DFT results

At the MACE-MPA-0 (machine-learned potential) level, SnGeCO (R3m) shows an E_f of 0.03 eV/atom.

According to LAK, ordered KCl0.8I0.2 (R-3m) (remark: doubtful: it includes the strain energy of another functional's geometry) has an E_f of -2.20 eV/atom.

According to DFT-r2SCAN, AlBiPAs (P3m1) has an E_f of -0.17 eV/atom.

At the PET-OMAD-S (machine-learned potential) level, Hf2TiNb2N5 (I4mm) shows an E_f of -1.64 eV/atom.

At the DFT (LDA) level, AlIn2Sb3 (P3m1) shows an E_f of -0.13 eV/atom.

According to DFT-PBE, ordered W0.5Mo0.5 (Cmmm) has an E_f of 0.00 eV/atom.

At the PBE+D3(BJ) level, ZnSiN2 (R-3m) shows an E_f of -0.49 eV/atom.

At the DFT-PBE level, Al2GaBN4 (Aem2) shows an E_f of -0.95 eV/atom.